{"formula": "PtNi3S6", "sg": "R-3", "case": "R-3 order with 12% unlike pairs", "xc": "HSE03", "computed bandgap [eV]": 0.0}
{"formula": "epsilon-Ti2N", "case": "+1.2% biaxial strain in the (100) plane", "xc": "HSE06", "computed bandgap [eV]": 0.0}
{"formula": "K2 Tl3", "sg": "No. 139", "xc": "HISS+SOC", "computed bandgap [eV]": 0.0}
{"formula": "Hg1 K2 Se2", "sg": "No. 12", "xc": "HSE06", "computed bandgap [eV]": 2.5}
{"formula": "In3 Rh4 Sc1", "sg": "No. 166", "xc": "HSE06", "computed bandgap [eV]": 0.0}
{"formula": "Al4 In1 Rh5", "sg": "No. 123", "xc": "LDA", "computed bandgap [eV]": 0.0}
{"formula": "Ga1 Ni1 Ta1", "sg": "No. 189", "case": "+2% biaxial strain in the (0001) plane, other dimensions held", "xc": "TM", "computed bandgap [eV]": 0.0}
{"formula": "Se1 Sn1", "sg": "No. 129", "xc": "r2SCAN", "computed bandgap [eV]": 0.2, "observed": "Se1 Sn1 (orthorhombic distorted rock salt): band gap 0.9 eV (300 K, indirect)"}
{"formula": "Ag2 Hg1 Se1 Si1 Te3", "sg": "No. 8", "case": "Cm order with 67% unlike pairs", "xc": "M06-2X", "computed bandgap [eV]": 3.2}
{"formula": "Ir3CuAl4", "sg": "P4/mmm", "xc": "vdW-DF-C09", "computed bandgap [eV]": 0.0}
{"formula": "Ba5TaSb3O15", "sg": "P3m1", "case": "on the lattice of Sr5TaSb3O15", "xc": "TPSSh", "computed bandgap [eV]": 2.5}
{"formula": "As4 Cd1 Ge2 Zn1", "sg": "No. 82", "case": "+1.6% uniaxial strain along [001]", "xc": "r2SCAN", "computed bandgap [eV]": 0.3}
{"formula": "Cs1 H1 I2", "sg": "No. 140", "case": "-1.5% uniaxial strain along [100], other dimensions held", "xc": "RS-DDH", "computed bandgap [eV]": 5.9}
{"formula": "Lu2AuCu", "sg": "Pmc21", "xc": "HSE06", "computed bandgap [eV]": 0.0}
{"formula": "Ruddlesden–Popper Li2SrNb2O7", "sg": "No. 139", "case": "+1% biaxial strain in the (001) plane", "xc": "DD-r2SCANH", "computed bandgap [eV]": 3.6}
{"formula": "C5 Fe1 O5", "sg": "No. 15", "case": "at 1.5 GPa", "xc": "rVV10", "computed bandgap [eV]": 3.3}
{"formula": "Se1 Te5 Y4", "sg": "No. 12", "case": "-1.2% biaxial strain in the (010) plane", "xc": "HSE06", "remark": "doubtful", "computed bandgap [eV]": 0.3}
{"formula": "Cd1 Se3 Te1 Zn3", "sg": "No. 44", "xc": "PBEsol", "computed bandgap [eV]": 0.5}
{"formula": "Ca2 Si1 Te4", "sg": "No. 11", "xc": "HSE06", "computed bandgap [eV]": 1.2}
{"formula": "BSe", "sg": "R-3m", "xc": "HSE06", "computed bandgap [eV]": 2.7}
{"formula": "Cs1 Mn1 O4 Rb2", "sg": "No. 121", "xc": "HSE06", "computed bandgap [eV]": 3.8}
{"formula": "Li7Sn", "sg": "P-1", "case": "on the lattice of Li7Al", "xc": "HSE06", "computed bandgap [eV]": 0.0}
{"formula": "Al2 B6 N5 P3", "sg": "No. 156", "case": "+2% uniaxial strain along [1-100], other dimensions held", "xc": "GFN1-xTB (tight binding)", "computed bandgap [eV]": 0.0}
{"formula": "C20F18", "sg": "C2", "xc": "r2SCAN+D3(BJ)", "computed bandgap [eV]": 3.5}
{"formula": "Ir1 Rb4 S4", "sg": "No. 12", "xc": "PBEsol+SOC", "remark": "not the ground state", "computed bandgap [eV]": 0.0}
{"formula": "Hg1 Mg2 Te4 Zn1", "sg": "No. 6", "xc": "HSE06", "computed bandgap [eV]": 1.5}
{"formula": "P1 Sb1 Sc2 Ti2", "sg": "No. 107", "xc": "HSE06", "computed bandgap [eV]": 0.0}
{"formula": "Mg3CdO4", "sg": "Pmmm", "xc": "HSE06", "computed bandgap [eV]": 3.4}
{"formula": "Bi3 O9 Ru1 Sc2", "sg": "No. 164", "xc": "PBEsol", "computed bandgap [eV]": 0.0}
{"formula": "O3 Sr1 Ti1", "sg": "No. 167", "xc": "HISS", "remark": "doubtful", "computed bandgap [eV]": 4.1, "observed": "O3 Sr1 Ti1 (Pm-3m): band gap 3.2 eV (bulk)"}
{"formula": "Cs2NaVI6", "sg": "P-3m1", "xc": "PBEsol+DMFT", "computed bandgap [eV]": 0.5}
{"formula": "Ag4 Au1 Cu1 Nb2 Te8", "sg": "No. 119", "case": "at 4.5 GPa", "xc": "PBEsol", "computed bandgap [eV]": 0.8}